Computed values

Solute Au atoms in titanium trialuminide (TiAl3) (space group I4/mmm) (Δμi ≤ 0 and vacancy E_f ≥ 0 as the only bounds on the rich limits, no limits from other compounds) was studied in r2SCAN (remark: this method missed its lab check; this route is in doubt), where its Q (V_Al mechanism, equilibrium, Ti-rich, from the most stable site) equals 3.01 eV and its Al-rich equilibrium activation enthalpy of diffusion via V_Al, with its most stable site as the zero of energy equals 3.75 eV.